Relaxed structures from a DFT study of N on O's site next to Sc on Hf's site in HfO2 (Pca21); at a 3-fold site of O

They can include metastable forms, forms that only their symmetry keeps from distorting, and reference structures, such as a clean host or a free molecule. Many lattices were held, and may come from another functional. Learned potentials proposed many of the starting structures, and made any amorphous part.

A supercell with the defect (31 Hf, 1 N, 63 O and 1 Sc atoms), relaxed in r2SCAN:
96
Lattice="10.4922 0 0 0 5.0301 10.1176 5.2461 -10.0602 0" pbc="T T T"
Hf 5.418 -8.889 0
Hf 10.661 -8.892 0.01
Hf 13.304 -6.201 0.012
Hf 5.429 -3.853 0.03
Hf 2.793 -1.165 0.006
O 9.258 0.195 1.247
O 6.665 -5.253 1.275
O 11.901 -5.226 1.26
O 9.298 -4.854 1.255
O 4.039 -4.83 1.285
O 1.405 -0.179 1.254
O 6.657 -0.209 1.251
O 4.031 0.19 1.267
O 8.612 -2.185 1.673
O 5.934 -7.889 1.83
O 11.207 -7.92 1.824
O 8.575 -7.22 1.8
O 13.831 -7.18 1.844
O 11.21 -2.846 1.784
O 3.342 -2.172 1.828
O 6.007 -2.869 1.862
Hf 7.811 -3.882 2.449
Hf 10.325 -6.24 2.527
Hf 12.92 -3.853 2.518
Hf 5.101 -1.171 2.521
Hf 10.256 -1.172 2.52
Hf 2.443 1.161 2.52
Hf 7.704 1.157 2.531
Hf 5.091 -6.179 2.557
O 11.709 -5.249 3.788
O 6.466 -5.015 3.809
O 9.087 -4.963 3.761
O 3.793 -4.824 3.815
O 1.202 -0.229 3.799
O 6.453 -0.173 3.784
O 3.823 0.167 3.796
O 9.148 0.287 3.776
O 7.986 -2.724 4.215
N 9.468 -2.353 4.249
O 7.15 -7.866 4.307
O 12.331 -2.835 4.332
O 9.791 -7.233 4.355
O 15.08 -7.119 4.399
O 4.631 -2.183 4.351
O 7.184 2.144 4.363
Hf 10.665 1.174 5.044
Hf 8.035 -6.211 5.07
Hf 13.26 -6.228 5.066
Hf 5.294 -3.919 5.135
Hf 10.654 -3.92 5.061
Hf 2.79 -1.171 5.056
Hf 5.415 1.153 5.068
Sc 8.056 -0.949 5.165
O 6.624 -5.221 6.313
O 11.887 -5.237 6.335
O 9.249 -4.829 6.321
O 14.48 -4.846 6.339
O 11.902 -0.195 6.306
O 4.009 0.19 6.327
O 6.605 -0.141 6.378
O 9.298 0.261 6.358
O 5.977 -2.838 6.8
O 3.347 -2.188 6.847
O 11.186 -2.863 6.861
O 0.723 2.166 6.871
O 5.941 2.189 6.883
O 3.321 2.87 6.879
O 8.559 2.881 6.895
O 8.554 -2.106 7.019
Hf 10.311 -6.202 7.601
Hf 15.579 -6.222 7.592
Hf 7.703 -3.832 7.585
Hf 12.917 -3.844 7.599
Hf 5.087 -1.153 7.588
Hf 10.303 -1.17 7.592
Hf 2.452 1.163 7.59
Hf 7.69 1.188 7.615
O 6.467 -5.219 8.846
O 11.705 -5.21 8.847
O 14.344 -4.818 8.836
O 11.726 -0.19 8.847
O 9.084 -4.827 8.857
O 6.465 -0.191 8.88
O 3.855 0.199 8.862
O 9.092 0.206 8.87
O 7.16 -2.873 9.409
O 12.424 -2.862 9.412
O 4.551 -2.164 9.394
O 9.823 -2.148 9.445
O 1.935 2.168 9.401
O 7.16 2.169 9.413
O 4.556 2.874 9.427
O 9.804 2.865 9.366
Hf 8.047 -1.189 10.1
Hf 10.677 1.179 10.105
Hf 8.047 3.876 10.077

A supercell with the defect (31 Hf, 1 N, 63 O and 1 Sc atoms), relaxed in HSE06:
96
Lattice="10.4922 0 0 0 5.0301 10.1176 5.2461 -10.0602 0" pbc="T T T"
Hf 5.417 -8.886 0.008
Hf 10.66 -8.887 0.019
Hf 13.303 -6.204 0.019
Hf 5.427 -3.849 0.037
Hf 2.793 -1.168 0.013
O 6.675 -5.244 1.276
O 11.913 -5.213 1.264
O 9.306 -4.862 1.262
O 4.051 -4.839 1.289
O 1.422 -0.163 1.254
O 6.669 -0.197 1.257
O 4.044 0.18 1.27
O 9.271 0.182 1.254
O 8.626 -2.199 1.661
O 5.942 -7.877 1.818
O 11.215 -7.907 1.813
O 8.583 -7.23 1.789
O 13.839 -7.19 1.832
O 6.018 -2.856 1.848
O 11.221 -2.833 1.771
O 3.351 -2.182 1.815
Hf 10.322 -6.243 2.539
Hf 7.813 -3.884 2.451
Hf 12.919 -3.847 2.525
Hf 5.102 -1.174 2.528
Hf 10.257 -1.178 2.532
Hf 2.444 1.165 2.527
Hf 7.705 1.161 2.54
Hf 5.09 -6.182 2.562
O 11.691 -5.234 3.795
O 6.447 -4.996 3.807
O 9.068 -4.976 3.765
O 3.778 -4.835 3.821
O 1.192 -0.215 3.801
O 6.443 -0.165 3.789
O 3.812 0.155 3.799
O 9.138 0.28 3.783
O 8.01 -2.706 4.193
N 9.463 -2.364 4.23
O 7.139 -7.852 4.296
O 9.782 -7.246 4.344
O 12.324 -2.823 4.32
O 4.625 -2.197 4.337
O 7.173 2.156 4.35
O 15.069 -7.128 4.387
Hf 10.662 1.179 5.049
Hf 8.034 -6.217 5.08
Hf 13.256 -6.232 5.074
Hf 5.282 -3.921 5.144
Hf 10.652 -3.908 5.071
Hf 2.788 -1.173 5.063
Hf 5.416 1.155 5.076
Sc 8.065 -0.957 5.178
O 6.631 -5.213 6.314
O 11.897 -5.225 6.34
O 14.488 -4.859 6.347
O 9.259 -4.84 6.324
O 11.915 -0.185 6.309
O 4.021 0.179 6.33
O 6.618 -0.131 6.382
O 9.31 0.249 6.363
O 5.987 -2.827 6.783
O 3.356 -2.201 6.833
O 11.196 -2.852 6.851
O 0.731 2.177 6.86
O 5.949 2.201 6.871
O 3.33 2.859 6.869
O 8.567 2.868 6.882
O 8.567 -2.122 7.003
Hf 10.311 -6.205 7.608
Hf 15.578 -6.229 7.6
Hf 7.7 -3.83 7.589
Hf 12.917 -3.842 7.609
Hf 5.088 -1.157 7.593
Hf 10.302 -1.176 7.602
Hf 2.451 1.165 7.597
Hf 7.69 1.192 7.624
O 6.452 -5.209 8.848
O 14.33 -4.83 8.844
O 11.692 -5.199 8.853
O 9.07 -4.838 8.86
O 6.45 -0.181 8.883
O 11.712 -0.177 8.852
O 3.841 0.187 8.864
O 9.077 0.193 8.876
O 7.148 -2.861 9.392
O 12.414 -2.849 9.401
O 4.542 -2.175 9.381
O 9.811 -2.16 9.435
O 1.924 2.179 9.389
O 7.15 2.18 9.402
O 4.547 2.863 9.415
O 9.793 2.852 9.352
Hf 8.044 -1.194 10.107
Hf 10.676 1.183 10.113
Hf 8.045 3.872 10.088

A supercell with the defect (31 Hf, 1 N, 63 O and 1 Sc atoms), relaxed in PBEsol:
96
Lattice="10.4922 0 0 0 5.0301 10.1176 5.2461 -10.0602 0" pbc="T T T"
Hf 5.419 -8.891 -0.001
Hf 10.661 -8.892 0.007
Hf 13.305 -6.201 0.011
Hf 5.429 -3.853 0.03
Hf 2.794 -1.164 0.004
O 6.663 -5.256 1.279
O 11.898 -5.228 1.264
O 9.297 -4.853 1.257
O 4.037 -4.829 1.291
O 1.405 -0.18 1.258
O 6.656 -0.21 1.255
O 4.03 0.192 1.272
O 9.258 0.194 1.253
O 8.612 -2.183 1.674
O 5.934 -7.89 1.828
O 11.207 -7.921 1.822
O 8.576 -7.217 1.797
O 13.832 -7.179 1.843
O 11.211 -2.847 1.78
O 3.343 -2.17 1.825
O 6.007 -2.87 1.86
Hf 7.811 -3.883 2.446
Hf 10.324 -6.238 2.525
Hf 12.918 -3.853 2.514
Hf 5.1 -1.17 2.519
Hf 10.255 -1.175 2.523
Hf 2.442 1.161 2.517
Hf 7.703 1.155 2.528
Hf 5.09 -6.179 2.556
O 11.71 -5.25 3.792
O 6.468 -5.011 3.814
O 9.089 -4.957 3.766
O 3.792 -4.823 3.82
O 1.205 -0.229 3.803
O 6.455 -0.176 3.789
O 3.826 0.17 3.801
O 9.149 0.287 3.781
O 7.997 -2.712 4.206
N 9.457 -2.358 4.241
O 7.149 -7.865 4.304
O 12.327 -2.834 4.327
O 4.628 -2.182 4.349
O 9.79 -7.229 4.352
O 15.08 -7.117 4.398
O 7.183 2.141 4.361
Hf 10.667 1.173 5.042
Hf 8.035 -6.209 5.068
Hf 13.26 -6.229 5.064
Hf 5.289 -3.921 5.137
Hf 10.657 -3.916 5.057
Hf 2.793 -1.17 5.054
Hf 5.415 1.152 5.066
Sc 8.058 -0.941 5.162
O 6.621 -5.222 6.318
O 11.885 -5.239 6.34
O 9.248 -4.825 6.325
O 14.476 -4.848 6.345
O 11.901 -0.196 6.31
O 4.009 0.191 6.332
O 6.605 -0.145 6.381
O 9.297 0.263 6.361
O 5.974 -2.84 6.801
O 3.348 -2.187 6.845
O 11.188 -2.863 6.857
O 0.724 2.164 6.87
O 5.941 2.188 6.879
O 3.321 2.872 6.875
O 8.559 2.882 6.894
O 8.552 -2.105 7.012
Hf 10.309 -6.2 7.597
Hf 15.578 -6.223 7.59
Hf 7.7 -3.832 7.583
Hf 12.914 -3.845 7.598
Hf 5.085 -1.152 7.588
Hf 10.301 -1.17 7.588
Hf 2.451 1.162 7.588
Hf 7.688 1.187 7.614
O 14.346 -4.816 8.841
O 6.468 -5.222 8.851
O 11.705 -5.212 8.852
O 9.085 -4.825 8.861
O 6.465 -0.192 8.885
O 11.727 -0.193 8.851
O 3.855 0.2 8.867
O 9.093 0.207 8.873
O 7.159 -2.874 9.407
O 12.423 -2.864 9.411
O 4.551 -2.163 9.393
O 9.821 -2.148 9.44
O 1.935 2.166 9.398
O 7.16 2.167 9.413
O 4.555 2.875 9.423
O 9.803 2.866 9.365
Hf 8.048 -1.188 10.097
Hf 10.679 1.178 10.101
Hf 8.049 3.877 10.075

A supercell with the defect (31 Hf, 1 N, 63 O and 1 Sc atoms), relaxed in RPBE:
96
Lattice="10.4922 0 0 0 5.0301 10.1176 5.2461 -10.0602 0" pbc="T T T"
Hf 13.306 -6.199 0.001
Hf 5.43 -3.856 0.02
O 9.285 -4.843 1.243
O 6.642 -0.226 1.242
O 9.242 0.208 1.241
O 6.651 -5.268 1.27
O 11.885 -5.243 1.252
O 4.024 -4.816 1.278
O 1.385 -0.201 1.253
O 4.014 0.206 1.261
O 8.59 -2.166 1.691
O 11.192 -7.942 1.843
O 8.56 -7.203 1.819
O 11.189 -2.868 1.806
O 3.326 -2.152 1.848
O 5.917 -7.908 1.85
O 13.816 -7.162 1.864
O 5.987 -2.89 1.885
Hf 7.805 -3.88 2.444
Hf 5.091 -6.177 2.549
Hf 10.327 -6.237 2.513
Hf 12.92 -3.856 2.506
Hf 5.102 -1.168 2.511
Hf 10.25 -1.174 2.516
Hf 2.44 1.156 2.509
Hf 7.704 1.153 2.52
O 11.729 -5.265 3.78
O 6.49 -5.036 3.807
O 9.109 -4.945 3.753
O 3.813 -4.806 3.806
O 1.213 -0.251 3.797
O 6.473 -0.192 3.778
O 3.841 0.185 3.79
O 9.163 0.297 3.769
O 7.968 -2.743 4.247
O 7.17 -7.887 4.325
O 12.343 -2.85 4.347
N 9.452 -2.342 4.272
O 9.81 -7.209 4.375
O 15.101 -7.099 4.42
O 4.648 -2.16 4.373
O 7.205 2.122 4.384
Hf 10.655 -3.92 5.044
Hf 2.796 -1.169 5.045
Hf 10.669 1.172 5.036
Hf 8.037 -6.206 5.057
Hf 13.265 -6.224 5.055
Hf 5.309 -3.915 5.121
Sc 8.05 -0.937 5.147
Hf 5.416 1.15 5.056
O 11.873 -5.25 6.325
O 6.616 -5.232 6.309
O 9.237 -4.811 6.315
O 14.471 -4.825 6.327
O 11.888 -0.209 6.3
O 3.996 0.208 6.32
O 9.282 0.278 6.347
O 6.591 -0.159 6.368
O 5.966 -2.853 6.819
O 11.17 -2.877 6.871
O 3.331 -2.165 6.868
O 0.709 2.149 6.892
O 5.926 2.17 6.901
O 3.305 2.89 6.896
O 8.544 2.904 6.917
O 8.532 -2.081 7.04
Hf 10.31 -6.199 7.588
Hf 15.58 -6.215 7.58
Hf 7.707 -3.83 7.577
Hf 12.915 -3.845 7.587
Hf 5.086 -1.15 7.58
Hf 10.303 -1.165 7.579
Hf 2.454 1.161 7.581
Hf 7.689 1.185 7.603
O 6.486 -5.235 8.84
O 11.721 -5.225 8.838
O 14.363 -4.799 8.826
O 11.745 -0.209 8.841
O 9.103 -4.811 8.851
O 6.482 -0.206 8.873
O 3.873 0.216 8.856
O 9.111 0.225 8.861
O 7.178 -2.895 9.435
O 12.44 -2.882 9.429
O 4.568 -2.147 9.413
O 1.955 2.147 9.424
O 7.178 2.149 9.432
O 4.573 2.893 9.445
O 9.823 2.887 9.386
O 9.842 -2.129 9.461
Hf 5.42 -3.864 10.11
Hf 10.662 -3.866 10.116
Hf 8.051 -1.185 10.089
Hf 10.68 1.176 10.093
Hf 2.795 3.87 10.115
Hf 8.05 3.879 10.061
